First-principles data

Crystal	Symmetry	Theory	Modulus of elasticity in shear [GPa]	Young's modulus [GPa]
Ba3Sr4Ge13	P3	DFT (r2SCAN)	30	74
Ir6ZnGa2Al3	Immm	DFT (r2SCAN)	123	317